With SevenNet-l3i5 (machine-learned potential), we obtain for C2CaMgRh2 (Fmmm, #69) (remark: without LO-TO splitting) a highest phonon wavenumber at q = 0 (without LO–TO splitting) of 906 cm⁻¹.

Calculations on CuAu-type GaInP2 with r2SCAN+D3(BJ)-ATM yield an E_mix (ref. InP and GaP, both F-43m) of 28.48 meV atom⁻¹.

With DFT-r2SCAN, we obtain for Ca2Sb2O7 (C2/m) an electron effective mass m* of 0.49 m0.

With DFT (LDA), we obtain for Cu3Ni (Pmm2, #25) (at the lattice parameters of Cu3Al) a density of states N(E) averaged over approximately E_F ± 0.2 eV of 0.475 states/eV per atom and an average v_F of 4.725 10⁵ m/s.